First-principles data

Q: What does DFT-PBEsol give for monoclinic LuLa₄Sc₃Si₄ (C2/m) ([001] axis strained uniaxially by +1%)?
A: The unit cell dimension a is 6.090 Å, the b is 15.91 Å, the c is 6.160 Å, the density is 5.442 g/cm³, the mean distance to the closest neighbouring atom is 2.970 Å and the min. Sc–1NN distance is 2.866 Å.

Task: estimate the DFT-r2SCAN result for LiNbSe3 (R-3c) (at 2 GPa).
Answer: unit cell dimension a 6.720 Å, c 16.84 Å, density 5.093 g/cm³, mean distance to the closest neighbouring atom 2.499 Å, min. Li–1NN distance 2.486 Å and largest Li–ligand distance in the first coordination shell 2.486 Å

Task: estimate the DFT-r2SCAN result for orthorhombic Pb₂ZrSnO₆ (Pmm2).
Answer: unit cell dimension a 4.137 Å, b 5.822 Å, c 5.913 Å, density 8.400 g/cm³, mean distance to the closest neighbouring atom 2.110 Å and min. Zr–1NN distance 2.035 Å

Q: What does DFT-PBEsol give for vacancy-ordered double perovskite Cs2PdBr6 (Fm-3m)?
A: The unit cell dimension a is 10.57 Å, the density is 4.787 g/cm³ and the mean distance to the closest neighbouring atom is 2.756 Å.
In the lab, it shows a = 10.62 Å.